- wurtzite aluminum nitride in P63mc, complex formed by an O atom occupying a N lattice site and an O atom occupying a N lattice site, charge -1, spin 1/2, about C1 symmetry, nucleus: Al with 1 O at 1.91 Å and 3 N at 1.93 to 1.98 Å, with the most spin: HSE06 (remark: this charge is never the stable one) ²⁷Al nuclear quadrupole coupling constant (NQCC) -2.67 MHz, EFG asymmetry parameter η 0.43, N↑ − N↓ in the atom's Voronoi cell 0.188 electrons, s-projected spin magnetization within the atom's PAW sphere 0.022 electrons, local p-channel spin population (PAW-sphere projection) 0.034 electrons, integrated d spin density inside the atomic PAW sphere 0.011 electrons
- α-Al2O3 in R-3c, Hf on Al's site next to a vacancy of Al, charge -1, spin 1/2, about C1 symmetry, nucleus: Al with 6 O at 1.88 to 1.94 Å, part of the defect, 3.66 Å from the atom with the most spin: DD-PBE0 on HSE06 geometries ²⁷Al nuclear quadrupole coupling constant (NQCC) 4.06 MHz, N↑ − N↓ in the atom's Voronoi cell 0.000 electrons